Simulation summary

When Cu3Fe7Ni2Pd2 intermetallic (#99) is calculated with SevenNet-0 (machine-learned potential), the frequency of the lowest Γ-point optical mode (negative values denote imaginary frequencies) is 32.32 cm⁻¹.